When Fe2Co3Ni3 in No. 26 is calculated with EAM (force field), the bulk modulus B0 is 160 GPa.
We ran vdW-DF-cx on HfMgZn4 in No. 51 and found that its computed band-gap energy is 0.00 eV.